Computed values

Compound, System, Method, Remark, Lower limit of log10(uptake rate on TiN(100) / uptake rate on SiO₂) at 150 °C, Lower limit of log10(uptake rate on TiN(100) / uptake rate on SiO₂) at 250 °C, Lower limit of log10(uptake rate on TiN(100) / uptake rate on SiO₂) at 350 °C, Upper limit of the base-10 logarithm of the uptake rate on TiN(100) relative to SiO₂ at 150 °C, Upper limit of the base-10 logarithm of the uptake rate on TiN(100) relative to SiO₂ at 250 °C, Upper limit of the base-10 logarithm of the uptake rate on TiN(100) relative to SiO₂ at 350 °C
"bare TiN(100) vs. a-SiO₂, σ(OH) = 4.1 nm⁻²", "initial uptake of RuO4 after the inhibitor pyridine (100 Pa; a layer with a one-molecule gap in each cell wherever it stays), precursor supplied at 10 Pa", transition-state theory on r²SCAN+rVV10 (no better than guessing on published processes), "this method missed its lab check on sticking probabilities; first steps on ideal surfaces, not a film's selectivity; one patch of a glass that a learned potential made; the limits are for a further step that takes 1 s or no time; the slab has a lower form; this approach missed its lab check on selectivity; uptake on TiN(100) may be too high", 11.3, 10.0, 9.1, 23.4, 22.0, 21.1